First-principles data

r2SCAN with HSE06 band edges predicts that Cr on Sn's site in La3Ga5SnO14 (space group P321) (remark: By its imaginary polar vibration the perfect crystal would distort at 0 K, and these numbers are for the undistorted form) has a zero-phonon line for hole capture in charge state -1 of 2.65 eV, a lattice relaxation energy for hole capture by the -1 charge state of 1.03 eV, an average phonon energy ⟨ħω⟩ for hole trapping at a defect of charge -1 of 63 meV, a lower bound to the Huang-Rhys S factor for hole capture at a centre in charge state -1 of 16.3, a classical barrier for nonradiative hole capture in charge state -1 of 0.63 eV and a free-to-bound emission peak (radiative hole capture, initial q = -1) of 1.61 eV. r2SCAN+U gives a random alloy of Ni1.5Zn1.5V2O8 (space group Cmce) an enthalpy of formation of -1.99 eV/atom. DFT (r2SCAN) predicts that the (011) surface of Ca12Zn5In (space group Immm) (ending in Ca over Zn and, on the other side, ending in Zn over 2 Ca) has a mean specific surface energy of 0.65 J/m^2 and a mean tensile surface stress τ (in-plane average) of 0.2 N/m. r2SCAN+rVV10 with HSE06 band edges gives O on P's site in Cd2Ge2As3P (space group C2) an ε(+/-) − E_v of 0.51 eV and an E_c − ε(+/-) of 0.31 eV. hybrid DFT (HSE06) predicts that the (10-2) facet of monoclinic LaSc3(BO3)4 (space group C2/c, monoclinic) (a half-occupied layer of B4O12 termination above LaSc3, from the bulk band edges) has a CBM depth below vacuum of 2.03 eV. r2SCAN with HSE06 band edges predicts that a carbon substitutional on arsenic in tetragonal MgGa2SiAs4 (space group I-42m, tetragonal) (remark: further charges may be stable) has an ε(0/-) − E_v of 0.10 eV and an E_c − ε(0/-) of 1.45 eV. DFT (r2SCAN) gives the (10-12) surface of SmAuGe (space group P63mc) (ending in Au over Ge and 2 Sm) a workfunction of 3.59 eV. r2SCAN+rVV10 with HSE06 band edges gives a samarium substitutional on potassium in cubic CsK2Sb (space group Fm-3m, cubic) (remark: further charges may be stable) an emission FWHM at 300 K for hole capture in charge state +1 of 0.30 eV. hybrid DFT (HSE06) predicts that the (100) facet of monoclinic LiYW2O8 (space group P2/c, monoclinic) (O termination above a half-occupied layer of Li and O, from the bulk band edges) has a CBM depth below vacuum of 3.21 eV. r2SCAN with HSE06 band edges gives a titanium substitutional on aluminum in titanite-type CaAlSiO4F a N_unpaired (q = +1) of 0.00, a N_unpaired (q = 0) of 1, a N_unpaired (q = -1) of 2, a N_unpaired (q = -2) of 1 and a N_unpaired (q = -3) of 2. DFT (r2SCAN) predicts that the (121) surface of YCrS3 (space group Pnma) (ending in 3 S over S, from the bulk band edges) has a CBM depth below vacuum of 5.42 eV. hybrid DFT (HSE06) gives an oxygen monovacancy in monoclinic SrGa2O4 (space group P21/c, monoclinic) (site 4e at 0.23 0.75 0.29) (remark: further charges may be stable) an ε(2+/0) − E_v of 2.84 eV and an E_c − ε(2+/0) of 2.10 eV.